Formula  Symmetry  System  experiment  Method  Calculated bandgap energy [eV]
TaCrP  P6̄2m, No. 189  -  -  optB88-vdW  0.0
Cd₂Zn₃S₃Se₂  Imm2, No. 44  -  -  hybrid DFT (HSE06)  2.1
Zr₄AsN₂S  P6̄m2, No. 187  (112̄0) surface, slab thickness = 6.8 Å  -  DFT (r2SCAN)  0.0
IrRhNi₂Al₄  R3̄m, No. 166  (112̄0) surface, slab thickness = 6.2 Å  -  r2SCAN+rVV10  0.0
La2ZnCrO6  R-3  (11-20) surface, 8.3 Å film  -  hybrid DFT (HSE06)  2.2
CaCo2B2N  I4/mmm  (100) surface, 3.4 Å film  -  DFT (PBEsol)  0.0
Zr6PtPd  I4/mmm  (100) surface, 9.3 Å film  -  HSE12s  0.0
NaBTiO4  I-4  (100) surface, 4.9 Å film  -  hybrid DFT (HSE06)  5.7
ordered BaSi₀.₂₅Ge₁.₇₅  R3, No. 146  -  -  sX-LDA  0.2
Sc₄TiAs₅  I4/m, No. 87  (1 0 0) surface, slab thickness = 8.4 Å  -  hybrid DFT (HSE06)  0.0
Al3GaPAs2Sb  P1  -  -  SCAN  1.3
ZrNi₂Ge₃  I4/mmm, No. 139  (1 0 1) surface, slab thickness = 7.7 Å  -  SOGGA  0.0
Ti₆AuAs₂  P6̄2m, No. 189  (101̄0) surface, slab thickness = 6.1 Å  -  r2SCAN+D3(BJ)-ATM+SOC  0.0
La5Lu3Si8O28  P1  -  -  DD-RSH-CAM  8.4
Ca₃ZnTa₄N₄O₈  P4̄2m, No. 111  -  -  r2SCAN50  5.1
Co₂Pt₂Ni₅  C2/m, No. 12  (1 0 0) surface, slab thickness = 10.2 Å  -  HISS  0.0
Ti₃Nb₃Ge₂Si  P6̄2m, No. 189  -  -  MS-B86bl  0.0
Fe₉Al₂In₁₀  C2, No. 5  -  -  hybrid DFT (HSE06)  0.0
tin (Sn)  Pa3̄, No. 205  (1 1 0) surface, slab thickness = 6.4 Å  bulk Sn (α): band gap = 0.0 eV (300 K, direct)  hybrid DFT (HSE06)  0.0
Mg6SeS2Te3  P31m  -  -  r2SCAN-L  2.1
barium holmium tantalate (Ba₂HoTaO₆)  Fm3̄m, No. 225  (1 1 0) surface, slab thickness = 5.9 Å  -  hybrid DFT (HSE06)  3.4
Sr₂NiO₃Cl  P4/nmm, No. 129  (1 0 0) surface, slab thickness = 5.7 Å  -  HISS  0.0
YPo  Fm-3m  (10-10) surface, 6.3 Å film  -  hybrid DFT (HSE06)  0.0
Sr₂CaAg₆  -  (101̄0)-cut slab, ~7 Å slab cut parallel to {11-20} of the hexagonal parent structure, with Cd occupying the outermost Ag sites  -  HSEsol  0.0